First-principles data

At the GGA-PBEsol level, AlCo₃ (P-6m2, no. 187) shows a unit-cell edge length a of 2.566 Å, a lattice parameter c of 7.774 Å, a crystal density of 7.631 g cm⁻³, a mean nearest-neighbor separation of 2.429 Å and a shortest interatomic distance of 2.413 Å.
According to GGA-PBEsol, As incorporated on the S sublattice (4-fold site) in BaCo₂S₃ (Cmcm, no. 63) (1 in 12) has a substitution energy E_sub of 0.7 eV.
At the AM05 level, W incorporated on the Hf sublattice in CoHfSi (Pnma, no. 62) (12.5% W) shows a density of states within about 0.4 eV of the Fermi energy of 0.633 states/eV per atom.
At the MACE-MPA-0 (machine-learned potential) level, BiCu₄InSn₂ (Pmm2, no. 25) shows a polycrystalline shear wave velocity of 1.552 km s⁻¹ and a θD from elastic constants of 191.8 K.
At the OFR2 level, BaMgAuSiGe (C2221) shows a density of states within about 0.4 eV of the Fermi energy of 0.285 states/eV per atom.
According to r²SCAN, P incorporated on the As sublattice (4-fold site) in As₂CoLaNi (Cmme, no. 67) (1 in 12) has a density of states within about 0.4 eV of the Fermi energy of 0.561 states/eV per atom.
At the r2SCAN+rVV10 level, the Co₃Ni₂Pd (11-20) surface (P3m1, no. 156) (7.6 Å film) (remark: doubtful: it includes the strain energy of another functional's geometry) shows a surface energy γ of 2.4 J/m².
At the rVV10 level, S₄Se₂Sn₂Zr (C2/m, no. 12) shows a G_Hill of 17.57 GPa, a Young's modulus E in the Hill approximation of 45.14 GPa and a Poisson's ratio (Hill) of 0.284.
According to MACE-MPA-0 (machine-learned potential), the neutral C interstitial in MoNb₅Sn₂ (P-4m2, no. 115) (32-atom cell, from the pure elements) has an E_f of 1.1 eV.
At the WC level, Cu₂PbS₄Zn (Pmn2₁, no. 31) shows an average volume per atom of 20 Å3/atom.
According to HSE, the (100) surface of MgAg2GeO4 (I-4) (7.5 Å film) has an electron affinity (EA) of 4.9 eV.
At the OFR2 level, Cu2HgSnTe4 (I-42m) shows a calculated ε(lowest unoccupied) − ε(highest occupied) of 0.000 eV.